Computed values

URh₂Zn₂ in I4/mmm, No. 139 by r2SCAN => density 11.99 g/cc, crystal binding energy relative to isolated atoms 4.29 eV per atom, total density of states (TDOS) at E_F 0.894 per eV per atom
Y₃Ni₈ in P-4m2, No. 115 by r2SCAN => density 7.16 g/cc, formation energy with respect to competing phases 101 meV/atom, crystal binding energy relative to isolated atoms 4.76 eV per atom, total density of states (TDOS) at E_F 0.99 per eV per atom
LuRe₂SiC in Cmcm, No. 63 by r2SCAN => formation energy -0.5 eV per atom
Rb₂SnGeO₃ in P2₁3, No. 198 by r2SCAN => formation energy -1.6 eV per atom
tetragonal lithium metaborate(110) surface by r2SCAN => ionization energy 6.8 eV
CaLu₃O₂N₂ in R-3m, No. 166 by PBE => formation energy -2.4 eV per atom
Nd₄Ti₃O₁₂ in R-3, No. 148 by HSE06 (remark: 4f levels left out) => theoretical minimum direct band gap 4.57 eV
Mg₃Pd₁₃Sb₂ in I4/mmm, No. 139 by r2SCAN => magnetic moment per atom 0.0 μ_B/atom
CuGaO₂ with Mg impurities at 10^19.6 cm⁻³, obtained under growth conditions of T = 350 °C, anion share 0.6 and Cu share 1 by r2SCAN => log10 of the hole concentration in cm⁻³ 18.13, acceptor ionisation energy 0.452 eV, chemical potential excess over saturation -0.540 eV
BP:Be (N_Be = 10^19.8 cm⁻³, T_growth = 1100 °C, anion share = 0.25) by HSE06 (33% exact exchange in cubic BN) with charge corrections => acceptor ionisation energy 0.0820 eV
TlBO₃ in Pnma, No. 62 by r2SCAN+rVV10 => density 8.15 g/cc, formation energy with respect to competing phases 158 meV/atom, crystal binding energy relative to isolated atoms 5.04 eV per atom
YGa₃Br₆ in R3, No. 146 by r2SCAN+rVV10 => magnetic moment per atom 0.0 μ_B/atom
rock-salt barium monoxide by r2SCAN => theoretical band gap 2.4 eV; vs measured: band gap = 4.2 eV (single crystal)
Gd₂Ni in R-3m, No. 166 by r2SCAN => maximum magnetic moment on an individual atom 7.16 Bohr magnetons, net magnetization 0.00 T, abs((N_↑ − N_↓)/(N_↑ + N_↓)) at E_F 0.0 %, energy change from FM to the most stable non-FM ordering -9.8 meV per magnetic atom
Sr₃H₄(BH₄)₂ in C2/c, No. 15 by r2SCAN => volume 11 Å³ per atom
GeRu₂Mo₄Se₈ in P-1, No. 2 by r2SCAN+rVV10 => volume 20 Å³ per atom